Calculations on the gas-phase dissociative ionization e⁻ + SbMe2(tBu) → SbMe(tBu)⁺ + CH3 + 2 e⁻ with B2GP-PLYP-D3(BJ)//ωB97X-D3(BJ) (remark: not checked against measurements) yield a thermodynamic threshold (T = 0 K) of 9.64 eV.
Calculations on Cu in an interstitial position in α-Al2O3 (charge state +2, 1 unpaired electron, free-carrier scattering neglected, directionally averaged) with HSE06 (partly with r2SCAN force constants) + T-matrix and Boltzmann transport (remark: the same calculation in r2SCAN missed its lab check on dopants that give free carriers; the defect's scattering is probably a little low; leaves out scattering by the defect's spin or reorientation) yield a threshold defect concentration (10% decrease in lattice thermal conductivity κ_lat, 300 K) of 2.2e+19 per cm³ and a threshold defect concentration (50% decrease in lattice thermal conductivity κ_lat, 300 K) of 3.3e+20 per cm³.